spinel CoFe2O4 was studied in r²SCAN+U, where its Bader partial charge averaged over Co sites equals 1.38 e, its Bader partial charge averaged over Fe sites equals 1.91 e and its Bader partial charge averaged over O sites equals -1.30 e.